Calculated properties

Calculations on the (201) surface of PbSc3Te6 (space group C2/m) with DFT-r2SCAN yield a surface formation energy of 0.22 J m-2.

Calculations on the (10-10) TlIn2I3 surface (space group No. 164) with r²SCAN+rVV10 yield a surface formation energy of 0.24 J m-2.

With DFT-r2SCAN, we obtain for the (02-21) K6Mg3As4S13 surface (space group No. 161) (remark: may be polar) a surface formation energy of 0.40 J m-2.

Calculations on the (1 1 1) TiNiCu2 surface (space group No. 139) (non-spin-polarized) with DFT-r2SCAN yield a surface formation energy of 2.10 J m-2.

With DFT-r2SCAN, we obtain for the (01-12) surface of YBi2AlO6 (space group R3) a surface formation energy of 0.66 J m-2.

Calculations on the (201) surface of Na3BiSe3 (space group P213) with r²SCAN+rVV10 yield a surface formation energy of 0.46 J m-2.

With r²SCAN+rVV10, we obtain for the (2 0 -1) Sr4Sb2Se surface (space group No. 9) (remark: may be polar) a surface formation energy of 0.72 J m-2.

Calculations on the (210) surface of MgCu5Cd4 (space group P4/m) with DFT-r2SCAN yield a surface formation energy of 1.10 J m-2.

Calculations on the (1 0 0) Hf2TiNb3O9N3 surface (space group No. 4) with DFT-r2SCAN yield a surface formation energy of 1.38 J m-2.

With DFT-r2SCAN, we obtain for the (10-11) ordered Hf0.75Zr0.25N surface (space group No. 194) a surface formation energy of 2.23 J m-2.

Calculations on the (0001) Ga3P2Se surface (space group No. 164) with r²SCAN+rVV10 yield a surface formation energy of 0.13 J m-2.

Calculations on the (11-1) surface of Cs2Li2HfO4 (space group C2/m) with DFT-r2SCAN yield a surface formation energy of 0.33 J m-2.